Crystal & Symmetry & System & Functional & Remark & Result \\
\hline
Ga$_{2}$In$_{2}$SeTe$_{3}$ & R3m & - & N12 & doubtful: it includes the strain energy of another functional's geometry & formation energy -0.19 eV per atom \\
CuRh$_{2}$Ti$_{2}$Zn & C2/m & - & DFT-PBEsol & - & volume 14.3 Å³ per atom \\
C$_{22}$H$_{14}$N$_{2}$ & P2$_{1}$/c & at 6 GPa & r2SCAN+D3(BJ) & without LO-TO splitting & highest zone-center phonon 3553 cm⁻¹ \\
C$_{3}$MoN$_{3}$Nb$_{5}$ & P3m1 & - & PET-OMat-S (machine-learned potential) & without LO-TO splitting & highest zone-center phonon 686 cm⁻¹ \\
Cd$_{2}$O$_{4}$Pt & Cmmm & - & MACE-MPA-0 (machine-learned potential) & - & bulk modulus 102 GPa \\
GaPbRh$_{2}$Y & P4/nmm & - & hybrid DFT (HSE06) & doubtful: it relaxed to a cell whose proportions differ from the given one's by over 8% & computed band gap 0.00 eV \\
CuIn$_{2}$Pd & P-6m2 & - & DFT (r2SCAN) & doubtful & mean Fermi velocity 6.932 10⁵ m/s \\
Ag$_{5}$Pd$_{4}$ & C2/m & - & PET-MAD-S 1.6 (machine-learned potential) & - & formation energy -0.04 eV per atom \\